First-principles data

At the PET-MAD-S 1.6 (machine-learned potential) level, W2NbCN2 (#8) (+1.5% (001) biaxial strain) shows an average volume per atom of 11 Å^3/atom.